Within DFT-r2SCAN, Y₄Ir₃Au in P4/mmm (under an applied pressure of 3 GPa) is found to have a change in cell volume of -2.290 %.